rhombohedral K6PBr3 (R-3) by r2SCAN -> cell volume per atom 45.0 Å³/atom
Fe2F5 (C2/c) by PBE -> cell volume per atom 12.6 Å³/atom
Ca4SbPO (I4mm) by r²SCAN+rVV10 -> cell volume per atom 23.6 Å³/atom
hexagonal La3ZrAs5 (P63/mcm) by r2SCAN -> cell volume per atom 24.3 Å³/atom